Calculated properties

Co₂RuGaC in P4/mmm was studied in r²SCAN, where its Ru NQCC (absolute value) equals 103 MHz, its maximum ruthenium nuclear quadrupole resonance (NQR) frequency equals 30.9 MHz, its V_zz(Ga) equals 4.16 ×10²¹ V/m², its η_Q(Ga) equals 0.00, its Ga NQCC (absolute value) equals 17.2 MHz and its maximum gallium nuclear quadrupole resonance (NQR) frequency equals 8.61 MHz.
Within r²SCAN, Mn2CuAl3 in Cmmm is found to have a Cu NQCC (absolute value) of 16.4 MHz and a maximum copper nuclear quadrupole resonance (NQR) frequency of 8.56 MHz.
BaMg₄Sn₃ in P4/mmm was studied in r²SCAN, where its Mg NQCC (absolute value) equals 1.19 MHz and its maximum magnesium nuclear quadrupole resonance (NQR) frequency equals 0.356 MHz.
Within r2SCAN+U+rVV10, VNCl₄ in P1̄ is found to have a N NQCC (absolute value) of 2.30 MHz and a maximum nitrogen nuclear quadrupole resonance (NQR) frequency of 1.83 MHz.
Ni3In2Sn in P6/mmm was studied in r²SCAN, where its In NQCC (absolute value) equals 311 MHz, its maximum indium nuclear quadrupole resonance (NQR) frequency equals 51.8 MHz, its V_zz(Sn) equals 40.7 ×10²¹ V/m² and its η_Q(Sn) equals 0.00.
Au₂CuAl in I4̄m2 was studied in r²SCAN, where its Al NQCC (absolute value) equals 1.86 MHz and its maximum aluminum nuclear quadrupole resonance (NQR) frequency equals 0.559 MHz.
Within r2SCAN+U, Ba2CuF6 in Cmce is found to have a Cu NQCC (absolute value) of 106 MHz and a maximum copper nuclear quadrupole resonance (NQR) frequency of 53.9 MHz.
Within r²SCAN, Tl₂Ta₂(HP₅O₁₆)(PO₄)₂ in P2₁/m is found to have a H NQCC (absolute value) of 0.210 MHz and a maximum hydrogen nuclear quadrupole resonance (NQR) frequency of 0.161 MHz.